A C atom (bonded to 3 H and N; C-N 1.48 Å; one of 5 alike) of intact adsorbed HfCp(NMe2)3 on Mo(110), with half a layer of O in threefold hollows (2×1) (coverage 0.89 per nm²) was studied in r2SCAN on r2SCAN+rVV10 geometries (remark: at best metastable, as a reacted form is lower), where its Bader atomic charge q(C) in the electronic ground state equals 0.30 e, its Bader charge on core-ionised C, counting the hole's positive charge equals -0.83 e, its Bader electron gain ΔN of the adsorbate in response to core ionization (overestimates the transferred charge) equals 0.42 and its range (max − min) of C 1s shifts over like atoms in the initial-state approximation equals 0.29 eV. Interstitial B in 4H-SiC in P63mc (4H polytype, charge +3, atom: C with 1 B at 1.74 Å and 4 Si at 1.93 to 2.05 Å, 1.7 Å from the defect) was studied in r2SCAN meta-GGA, where its ground-state q_Bader(C) equals -2.74 e and its Δq_Bader(C) relative to the pristine bulk equals -0.01 e. A C atom (bonded to 3 H and Si; one of 3 alike) of intact adsorbed SiMe3(OMe) on bare (100)-oriented silicon surface with asymmetric dimers in a primitive (2×2) pattern (at a coverage of 0.85/nm²) was studied in r2SCAN on r2SCAN+rVV10 geometries (remark: at best metastable, as a reacted form is lower), where its Bader atomic charge q(C) in the electronic ground state equals -0.79 e, its Bader charge on core-ionised C, counting the hole's positive charge equals -1.45 e, its Bader electron gain ΔN of the adsorbate in response to core ionization (overestimates the transferred charge) equals 0.15 and its range (max − min) of C 1s shifts over like atoms in the initial-state approximation equals 0.35 eV. Within r2SCAN meta-GGA, a complex of C on the S site and H in an interstitial position in 2H-tungsten disulfide in P6₃/mmc (2H polytype, at the measured lattice, charge -1, atom: C with 1 H at 1.09 Å and 3 W at 2.11 Å, part of the defect) is found to have a ground-state q_Bader(C) of -0.96 e. Within r2SCAN on r2SCAN+rVV10 geometries, a C atom (in C11H24N3Zr, which has no bond to the surface; bonded to H, 2 C and Zr; one of 5 alike) of reacted ZrCp(NMe2)3 (turned into C11H24N3Zr (with H from the slab, with no bond to the surface)) on H/Ru(0001) (1 ML, fcc hollow) (at a coverage of 0.99/nm²) (remark: other products may be lower) is found to have a Bader atomic charge q(C) in the electronic ground state of -0.19 e and a range (max − min) of C 1s shifts over like atoms in the initial-state approximation of 0.32 eV. C on Al's site at the inversion domain boundary of the type IDB* on (10-10) in AlN in P63mc (charge +1) was studied in r2SCAN meta-GGA, where its Bader charge on C at the site closest to the fault plane equals 1.01 e, its d_min(C–X) at the site nearest the fault plane, X = any neighboring atom equals 1.549 angstrom, its QTAIM charge of C at a site remote from the fault equals 1.00 e and its nearest-neighbor distance of C far from the fault equals 1.569 angstrom. A C atom (bonded to 3 H and Al; one of 2 alike) of intact adsorbed AlMe3 on bare CoSi2(111), ending in a Si-Co-Si trilayer (coverage 0.91 per nm²) was studied in r2SCAN on r2SCAN+rVV10 geometries (remark: at best metastable, as a reacted form is lower), where its Bader atomic charge q(C) in the electronic ground state equals -0.68 e, its Bader charge on core-ionised C, counting the hole's positive charge equals -1.35 e and its Bader electron gain ΔN of the adsorbate in response to core ionization (overestimates the transferred charge) equals 0.35. A C atom (bonded to 2 O and C, and to Si of the surface) of intact adsorbed CF3COOH on clean C54-TiSi₂(001) slab (at a coverage of 0.64/nm²) was studied in r2SCAN on r2SCAN+rVV10 geometries (remark: the thin slab distorts; the surface is metastable, as it has a lower form), where its Bader atomic charge q(C) in the electronic ground state equals 0.51 e, its Bader charge on core-ionised C, counting the hole's positive charge equals -0.17 e and its Bader electron gain ΔN of the adsorbate in response to core ionization (overestimates the transferred charge) equals 0.47. Within r2SCAN on r2SCAN+rVV10 geometries, a C atom (bonded to H, O and 2 C; C-O 1.41 Å, C-C 1.52 Å) of intact adsorbed Ti(OiPr)4 on hydroxylated α-Al2O3(0001), with 15.3 bridging OH per nm² (coverage 0.73 per nm²) is found to have a Bader atomic charge q(C) in the electronic ground state of 0.56 e, a Bader charge on core-ionised C, counting the hole's positive charge of -0.52 e and a Bader electron gain ΔN of the adsorbate in response to core ionization (overestimates the transferred charge) of 0.11. Within r2SCAN on r2SCAN+rVV10 geometries, a C atom (bonded to 3 H and C; the lower in binding energy of 2 such; one of 2 alike) of gaseous 2,4-dimethyl-1,3-pentadiene (Hdmpd) (in the isolated-molecule limit) is found to have a Bader atomic charge q(C) in the electronic ground state of 0.01 e, a Bader charge on core-ionised C, counting the hole's positive charge of -1.13 e and a range (max − min) of C 1s shifts over like atoms in the initial-state approximation of 0.08 eV. Within r2SCAN on r2SCAN+rVV10 geometries, a C atom (in C4H8O; bonded to 2 H and 2 C; one of 2 alike) of reacted butanal (turned into C5H11O (with CH3 from the slab, on Si)) on SiO₂(101) (α-cristobalite, OSiMe3: 2.4 nm⁻², OH: 2.4 nm⁻²) (at a coverage of 0.61/nm²) (remark: one of several forms of this termination; other products may be lower) is found to have a Bader atomic charge q(C) in the electronic ground state of 0.00 e, a Bader charge on core-ionised C, counting the hole's positive charge of -1.07 e and a Bader electron gain ΔN of the adsorbate in response to core ionization (overestimates the transferred charge) of 0.16. Within r2SCAN on r2SCAN+rVV10 geometries, a C atom (bonded to 3 H and C; one of 4 alike) of gaseous diisopropyltellurium (Te(iPr)2) (isolated molecule) is found to have a Bader atomic charge q(C) in the electronic ground state of -0.01 e and a Bader charge on core-ionised C, counting the hole's positive charge of -1.07 e. Within r2SCAN on r2SCAN+rVV10 geometries, a C atom (in C2H5S; bonded to 3 H and C) of reacted EtSH (split into C2H5S (on Rh) and H (on Rh)) on bare Rh(111) slab (at a coverage of 1.01/nm²) (remark: other products may be lower) is found to have a Bader atomic charge q(C) in the electronic ground state of 0.01 e, a Bader charge on core-ionised C, counting the hole's positive charge of -1.12 e and a Bader electron gain ΔN of the adsorbate in response to core ionization (overestimates the transferred charge) of 0.51. Within r2SCAN on r2SCAN+rVV10 geometries, a C atom (in CH3; bonded to 3 H, and to Ge of the surface) of reacted GaMe3 (split into C2H6Ga (on Ge) and CH3 (on Ge)) on bare (100)-oriented germanium surface with asymmetric dimers in a primitive (2×2) pattern (at a coverage of 0.78/nm²) (remark: other products may be lower) is found to have a Bader atomic charge q(C) in the electronic ground state of -0.36 e, a Bader charge on core-ionised C, counting the hole's positive charge of -1.23 e and a Bader electron gain ΔN of the adsorbate in response to core ionization (overestimates the transferred charge) of 0.41. Within r2SCAN on r2SCAN+rVV10 geometries, a C atom (in C9H15Pt; bonded to 2 H and C, and to Ir of the surface) of the adsorbed product of the step Pt(MeCp)Me3 → C9H15Pt* + H* (Pt(MeCp)Me3 dissociates at a C-H bond of the ring's methyl) on Ir(111) slab with a p(2×2) array of O adatoms in threefold fcc positions (¼ monolayer) (at a coverage of 0.98/nm²) (remark: the product may have lower forms) is found to have a Bader atomic charge q(C) in the electronic ground state of -0.10 e, a Bader charge on core-ionised C, counting the hole's positive charge of -1.07 e and a Bader electron gain ΔN of the adsorbate in response to core ionization (overestimates the transferred charge) of 0.78. Interstitial C at the coherent twin boundary on (112) in Ta in Im-3m (after sliding sideways from the ideal structure) was studied in r2SCAN meta-GGA, where its net atomic charge of C from Bader analysis, lowest-energy site in the fault equals -2.00 e, its nearest-neighbor distance of C at the most stable fault site equals 2.028 angstrom, its QTAIM charge of C at a site remote from the fault equals -1.97 e, its nearest-neighbor distance of C far from the fault equals 1.976 angstrom and its V_rel (far from the fault) equals 8.6 Å³.